Calculated properties

GFN1-xTB (tight binding) predicts that PbSi3Ge4 (P3m1) has a density of states within about 0.2 eV of the Fermi level of 0.133 states/eV per atom. LDA predicts that Ti4Hf2CN (P-3m1) (on the lattice of Ti4V2CN) has a density of states within about 0.2 eV of the Fermi level of 0.709 states/eV per atom. PBE predicts that T′-La2CuO4 (I4/mmm) (remark: doubtful) has a density of states within about 0.2 eV of the Fermi level of 0.131 states/eV per atom. PBE predicts that the titanium lead sulfide Ti3Pb2S2 (R-3m) has a density of states within about 0.2 eV of the Fermi level of 0.798 states/eV per atom.